Calculated properties

Calculations on Ni8Y3Zr [#160] with r2SCAN yield an interband ε2 (0.5 eV) of 65, an interband ε2 (0.75 eV) of 86, an interband ε2 (1 eV) of 49, an interband ε2 (1.25 eV) of 37, an interband ε2 (1.5 eV) of 37 and an interband ε2 (2 eV) of 25.